Formula; Symmetry; Theory; Result
La₄Rh₂Pd₅; P2/m, #10; r2SCAN; "reflectance at a wavelength of 450 nm 47 %; reflectance at a wavelength of 550 nm 48 %; reflectance at a wavelength of 633 nm 49 %; reflectance at a wavelength of 650 nm 49 %"
Sr₄Pt₂Cu; R3̄m, #166; r2SCAN; "Vzz at the Cu nucleus -0.20 ×10²¹ V/m²; quadrupole asymmetry parameter for copper 0.00; magnitude of e²qQ/h at the Cu site 1.04 MHz; highest zero-field quadrupole resonance frequency of the Cu nuclei 0.520 MHz"